SiO2(0001) (α-quartz, bare, siloxane termination), reaction ZrCl4 → ZrCl3* + Cl* (dissociative adsorption), simulation cell of area 1.44 nm² by transition-state theory on RPBE//r2SCAN+rVV10 (remark: r2SCAN+rVV10 missed its lab check on barriers; may be largely strain) → log10(r/s⁻¹) per free site from the gas at 1 Torr and 100 °C -64.9, log10(r/s⁻¹) per free site from the gas at 1 Torr and 200 °C -51.1, log10(r/s⁻¹) per free site from the gas at 1 Torr and 300 °C -42.0, log10(r/s⁻¹) per free site from the gas at 1 Torr and 400 °C -35.7